First-principles data

Q: What does r2SCAN+rVV10 give for Bi23MoSbAs7Te24 (Cm)?
A: The bulk modulus B is 27 GPa.

Q: What does DFT-HSE06 give for InGeO2N (C2/m)?
A: The magnetization M is 0.0 μ_B/atom.

Task: estimate the DFT-HSE06 result for TiSi5O12 (C2).
Answer: calculated energy gap 6.4 eV

Q: What does r2SCAN+rVV10 give for Cs4Mg3H10 (I4/mmm)?
A: The magnetization M is 0.0 μ_B/atom.